First-principles data

Formula, Symmetry, System, Method, Remark, Result
monoclinic hafnium dioxide, P2_1/c, point defect Mn_i, r²SCAN with HSE06 band edges, a lower state may be missing; an unsure finite-size correction; such peaks were too low in GaN, emission peak if radiative (electron capture at charge +3) 2.46 eV
h-BN, P63/mmc, interstitial Fe, r²SCAN+rVV10 with HSE06 band edges, a lower state may be missing; such peaks were too low in GaN, emission peak if radiative (hole capture at charge 0) 2.61 eV
tetragonal barium titanium oxide, P4mm, point defect Ga_Ti, r²SCAN with HSE06 band edges + a polaron self-interaction correction, the perfect host is probably unstable at 0 K; a charge may not be stable; such peaks were too low in GaN; this method missed its lab check on levels, emission peak if radiative (electron capture at charge 0) 2.06 eV
alpha-aluminium oxide, R-3c, point defect As_Al, r²SCAN with HSE06 band edges, such peaks were too low in GaN, emission peak if radiative (electron capture at charge +2) 2.23 eV
cuprite (dicopper oxide), -, point defect Ru_Cu, r²SCAN with HSE06 band edges, such peaks were too low in GaN, emission peak if radiative (electron capture at charge +1) 0.97 eV
zinc blende carborundum, -, point defect Ba_C, r²SCAN with HSE06 band edges, an unsure finite-size correction; such peaks were too low in GaN, emission peak if radiative (electron capture at charge +3) 0.97 eV
InAl7N8, Cm, "point defect Mo_i, ordered alloy", r²SCAN with HSE06 band edges, a lower state may be missing; an unsure finite-size correction; such peaks were too low in GaN, emission peak if radiative (electron capture at charge +3) 2.07 eV
ferroelectric LiNbO3, R3c, As on Nb's site, r²SCAN with HSE06 band edges, such peaks were too low in GaN, emission peak if radiative (hole capture at charge -2) 2.39 eV